Simulation summary

formula	case	theory	remark	bulk-referenced electron affinity (average of the two surfaces) [eV]
a free-standing (010) film of 5 cation layers cut from monoclinic (P21/c) Hf0.5Zr0.5O2	Hf and Zr in alternate planes, bare	HSE06 on r2SCAN+rVV10 geometries	not checked against measurements; the k-mesh can miss a band edge	3.54